formula  case  method  remark  result
Mo(110) covered by a half-monolayer O adlayer in threefold hollows, (2×1) periodicity  one impact of a neutral 15 eV Ar atom, incident along the normal, aimed at a point 0.1 Å from the highest Mo atom, on a line that passes 1.77 Å from O 1.1 Å above the top and 1.78 Å from O 1.1 Å above the top, slab at 0 K, at the moment of the greatest force on the projectile  RPBE on r²SCAN geometries  not checked against measurements; one trajectory, not a mean  potential energy (relative to the slab at rest and the projectile far away) 11.20 eV
metal-insulator-metal structure with Pt(111) electrodes and an amorphous SiO₂ dielectric  Si atom (bonded to 4 O at 1.59 to 1.66 Å; 5.0 Å into the amorphous SiO2 from the electrode's outer plane) in a stack  r²SCAN ΔSCF  atoms' shifts narrowly missed their lab check; one small model of the interface; the stack has a lower, rebuilt form; the oxide's binding energies are probably too high  core-level Si 2p binding energy (from the Fermi level, calibrated to one measured line) 102.87 eV
ferroelectric orthorhombic hafnium dioxide  C-on-O substitution, on the O site with 4 Hf neighbours at a mean 2.18 Å, net spin 0 μB at charge +4 and 1 μB at charge +3, in a metastable form at charge +4  r2SCAN  it has rearranged away from the named sites; such values missed their lab check  relaxation energy (charge +4, from the geometry of charge +3) 1.37 eV; Huang Rhys factor (charge +4, from the geometry of charge +3) 43; effective phonon energy (charge +4, along the +4/+3 configuration coordinate) 27 meV; relaxation energy (charge +3, from the geometry of charge +4) 1.43 eV; Huang Rhys factor (charge +3, from the geometry of charge +4) 40; effective phonon energy (charge +3, along the +4/+3 configuration coordinate) 31 meV
product complex of the gas-phase ligand exchange Cu(iPr-amd) + TiCl4 → CuCl + Ti(iPr-amd)Cl3  singlet; iPr-amd: N,N'-diisopropylacetamidinate  ωB97X-D3(BJ)  -  Ti-N distance (bond that the reaction forms) 1.97 Å; Ti-N Mayer bond order (bond that the reaction forms) 1.52